PBEsol on HSE06 geometries run on GaN (gallium nitride), complex of a Fe-for-Ga substitution and a Cd-for-Ga substitution, charge -1, spin 5/2, about Cs symmetry, nucleus: Cd with 4 N at 2.17 to 2.19 Å, part of the defect, 3.19 Å from the atom with the most spin (remark: the isotropic part lacks core polarization) finished: isotropic ¹¹¹Cd hyperfine coupling a = -9.54 MHz, axial ¹¹¹Cd hyperfine coupling b (A∥ = a + 2b) = -2.51 MHz